Simulation summary

Calculations on neutral calcium on the platinum site (CaPt) in Ca3Pt2Ga9 in C2/m, No. 12 (28-atom supercell, referenced to the pure elements) with GGA-PBEsol yield a defect formation energy of 1.81 eV.

With optB88-vdW, we obtain for neutral iridium on the tungsten site (IrW) in W2IrCo in P4/mmm, No. 123 (32-atom supercell, referenced to the pure elements) (remark: doubtful: it includes the strain energy of another functional's geometry) a defect formation energy of -0.17 eV.

With r²SCAN, we obtain for a neutral La vacancy in La2Zn4SnGe3 in P-4m2 (30-atom cell, from the pure elements) a defect formation energy of 2.49 eV.

With r²SCAN, we obtain for a neutral aluminum monovacancy (VAl) (next to 10 Al and 2 Ge) in Al8Ge in I4/mmm, No. 139 (27-atom cell, Ge-rich growth conditions) (remark: doubtful) a defect formation energy of 0.55 eV.

Calculations on neutral interstitial copper (Cu_i) in BaCu2Si in Pmmn, No. 59 (32-atom supercell, referenced to the pure elements) with HSE (remark: doubtful: it includes the strain energy of another functional's geometry) yield a defect formation energy of 1.69 eV.

Calculations on neutral sulfur on the tellurium site (STe) (site 5 of 7) in ordered WS0.25Te1.75 in Pm, No. 6 (24-atom supercell, referenced to the pure elements) with r2SCAN+rVV10 yield a defect formation energy of -1.24 eV.

With GGA-PBEsol, we obtain for a neutral O vacancy (site 5 of 5) in Sc2HfSiO7 in Cm (44-atom cell, from the pure elements) a defect formation energy of 6.40 eV.

Calculations on neutral arsenic on the aluminum site (AsAl) (site 2 of 5) in Ga2Al5P5As2 in Cm, No. 8 (28-atom supercell, referenced to the pure elements) with GGA-PBEsol yield a defect formation energy of 2.58 eV.

Calculations on neutral nitrogen at an interstitial site (N_i) in Ca8PdAu5 in I-4, No. 82 (28-atom supercell, referenced to the pure elements) with rSCAN (remark: doubtful: it includes the strain energy of another functional's geometry) yield a defect formation energy of -0.69 eV.

With r²SCAN, we obtain for a neutral Mo-on-Ta antisite (next to 4 Mo and 4 Nb) in Ta4NbMo3 in Pmmm (32-atom cell, from the pure elements) a defect formation energy of -0.21 eV.

With GGA-PBEsol, we obtain for neutral argon at an interstitial site (Ar_i) in SrPt5 in P6/mmm, No. 191 (36-atom cell, Sr-rich growth conditions) a defect formation energy of 3.92 eV.

With PET-OMat-S (machine-learned potential), we obtain for neutral hydrogen at an interstitial site (H_i) in NaYO2 in C2/c, No. 15 (32-atom supercell, referenced to the pure elements) a defect formation energy of 1.48 eV.